Simulation summary

compound; symmetry; measured; functional; bulk modulus B0 [GPa]
RuLa2BaO7; P2_1/c; -; r2SCAN; 100
In3Zn2La2; Cmcm; -; r2SCAN; 61
Zn2Pd2Sr3P4; P-3m1; -; r2SCAN; 77
WBaF5; C2/c; -; r²SCAN+U; 53
Rh6Y5Ca; Immm; -; r2SCAN; 109
PtIr2Ti3; P4/mmm; -; r2SCAN; 227
AuRhMg2; P4/mmm; -; r2SCAN; 114
Ti2ThO6; C2/c; -; r2SCAN; 175
MgH2; Pbca; bulk modulus 49.8 GPa (AuSn2 type); r2SCAN; 54
Zn4RhY5; P4/mmm; -; r2SCAN; 73
NaSbP2S6; P2_1; -; r2SCAN; 17
Mn3CaO5; P2_1/m; -; r²SCAN+U; 135
ZnBi4O9; P2/c; -; r2SCAN; 87
Sr2Pt4AgSi3; P-4m2; -; r2SCAN; 123
ZnPt6Ba2B; R-3m; -; r2SCAN; 88
Al2Sc3; P4_2/mnm; -; r2SCAN; 77